1. AgInTi (C2/m, No. 12), (100) surface, d_slab = 21.4 Å: HSE12 average DOS within approximately ±0.2 eV of the Fermi level 0.268 states/eV per atom, near-EF spin polarization -21.47 %, maximum local spin moment 1.526 Bohr magnetons
2. InMg2Rh3 (P4/mmm, No. 123), (101) surface, d_slab = 11.9 Å: hybrid DFT (HSE06) theoretical energy gap 0.00 eV
3. Au3CuPd2Sn6 (C2/m, No. 12), (110) surface, d_slab = 4.1 Å: vdW-DF-C09 (remark: doubtful: it includes the strain energy of another functional's geometry) surface energy 1.03 J/m2
4. Mg2SSe4Zn3 (R3m, No. 160), (11-20) surface, d_slab = 8.0 Å: DFT (r2SCAN) mean nearest-neighbor separation 2.402 angstrom, vertical distance between the film's topmost and bottommost nuclei 6.714 angstrom, smallest interatomic separation 2.256 angstrom
5. CuGaSe4Zn2 (R3m, No. 160), neutral Ga monovacancy, 32-atom supercell, elemental reference states: hybrid DFT (HSE06) (remark: doubtful: it includes the strain energy of another functional's geometry) formation energy 0.00 eV
6. BaBiO6SbSr (R3, No. 146), Rb on the Ba site, substitution level 1/4: hybrid DFT (HSE06) (remark: doubtful: the run may have ended in a false, metastable or unconverged electronic or spin state) theoretical largest spacing between adjacent energy levels near the Fermi level 2.688 eV
7. antiperovskite Sc3InN (Pm-3m), Li substituting for In, 1 in 8: MS-B86bl (remark: doubtful: it includes the strain energy of another functional's geometry) substitutional energy 2.19 eV
8. Ge2OSc4 (I4/mmm, No. 139), Sb on the Ge site, substitution level 1/10: PET-MAD-S 1.6 (machine-learned potential) substitutional energy -0.11 eV
9. Cu3O6V (Cmc2_1, No. 36), (110) surface, d_slab = 13.2 Å: HSEsol (remark: doubtful: it includes the strain energy of another functional's geometry) surface energy 0.69 J/m2
10. ordered Mg0.25Zn0.75O (P2_1/m, No. 11), neutral O monovacancy (next to 6 Zn), 32-atom supercell, elemental reference states: MACE-MPA-0 (machine-learned potential) formation energy 4.54 eV
11. HfSeH2 (R-3m): r²SCAN+rVV10 (remark: doubtful: it includes the strain energy of another functional's geometry) formation enthalpy -0.87 eV per atom
12. GaPt2Zr2 (C2/c, No. 15), (100) surface, d_slab = 8.8 Å: hybrid DFT (HSE06) average DOS within approximately ±0.2 eV of the Fermi level 0.454 states/eV per atom
13. ScSb (scandium monoantimonide) (P6_3/mmc, No. 194), neutral interstitial Sb, supercell of 32 atoms, under antimony-rich conditions: r²SCAN+SOC (remark: doubtful: it includes the strain energy of another functional's geometry) formation energy 2.74 eV
14. Au3In3Pd2 (P31m, No. 157), neutral Pd antisite on the In site, supercell of 24 atoms: r²SCAN+SOC average DOS within approximately ±0.4 eV of the Fermi level 0.311 states/eV per atom
15. AgAu5In6Sn3 (P1, No. 1), Bi on the In site (site 1 of 6), substitution level 1/12: DFT (r2SCAN) average DOS within approximately ±0.4 eV of the Fermi level 0.333 states/eV per atom
16. CoFe4 (P-3m1, No. 164), (10-10) surface, d_slab = 6.3 Å: DFT (r2SCAN) net spin moment 2.68 μ_B/atom